Calculated properties

Formula; Symmetry; System; Functional; Remark; Highest phonon wavenumber at q = 0 (without LO–TO splitting) [cm-1]
potassium magnesium copper sulfide (KMgCuS2); P2/c, #13; at 1.5 GPa; PET-OMAD-S (machine-learned potential); without LO-TO splitting; 425